{"formula": "H2O2 oxidation of the Ge–Ge linkage of Ge(OH)F2-GeH3 (a molecular model of germanium) in water", "case": "3 further explicit waters, etchant at 1 mol/L, a second alternative to the lowest path found, multistep oxidation", "xc": "LC-ωPBE-D3(BJ)/SMD//B3LYP-D4", "remark": "this method missed its lab check; ωB97M-V's barriers for Ge and SiGe are far above those from measured etch rates", "Δ‡G at 25 °C (greatest increase from the reactants or any preceding local minimum) [kJ mol⁻¹]": 158.9}
{"formula": "Si-Si oxidation in SiH(OH)2-SiH3 (Si cluster model) by aqueous H2O2 + HCl", "case": "stepwise oxidation mechanism, with 3 additional explicit waters, etchant as a preformed complex at 1 M", "xc": "ωB97M-V/C-PCM//B3LYP-D4", "remark": "this method missed its lab check", "Δ‡G at 25 °C (greatest increase from the reactants or any preceding local minimum) [kJ mol⁻¹]": 89.2, "per-bond log10 TST rate (rate in s⁻¹) for 1 M preassociated etchant at T = 25 °C": -2.8}
{"formula": "Si-Si bond cleavage in the anion SiF3-SiH2BH3⁻ by OH⁻ in aqueous solution (B-doped Si cluster model)", "case": "3 additional explicit water molecules, 1 M etchant, associative mechanism", "xc": "ωB97M-V/SMD//B3LYP-D4", "remark": "this method missed its lab check; continuum solvation is poor at so high a charge", "Δ‡G at 25 °C (greatest increase from the reactants or any preceding local minimum) [kJ mol⁻¹]": 124.8, "common logarithm of the transition-state theory (TST) rate per bond per second in 1 molar etchant at 25 °C": -9.1, "log_10 of the second-order transition-state theory rate constant per bond in M⁻¹ s⁻¹ (25 °C, dilute limit)": -3.6}
{"formula": "acid-hydrolytic rupture of the Si–N linkage of Si(NH2)2(OH)-NHSiH3 (a molecular model of silicon nitride) by H3O⁺ in aqueous media", "case": "+1 explicit H₂O, etchant 1 mol/L, alternative associative pathway (not the lowest-barrier one found)", "xc": "ωB97M-V/C-PCM//B3LYP-D4", "remark": "this method missed its lab check; with so few waters the barrier may be far off; ωB97M-V's Si-N barriers are far below those from measured etch rates", "Δ‡G at 25 °C (greatest increase from the reactants or any preceding local minimum) [kJ mol⁻¹]": 110.4}